Computed values

Rh2YB2C (Fmmm) was studied in r2SCAN, where its lattice constant a equals 5.329 Å, its lattice constant b equals 5.333 Å, its lattice constant c equals 10.34 Å, its density equals 7.423 g/cm³, its mean distance to the nearest neighbour equals 1.917 Å and its mean distance from B to its nearest neighbour equals 1.494 Å.

Within PBEsol, AuAgMg2Ba (I4mm) is found to have a formation energy of -0.41 eV/atom.